- InSbO3, Ge substituting for In in a sheet, 1 in 6: PET-OMat-S (machine-learned potential) substitution energy E_sub 0.93 eV
- Y₂CrFe (R3m, #160), vanadium-on-Cr substitution, on 1 of 7 sublattice sites: HSE06 substitution energy E_sub -1.10 eV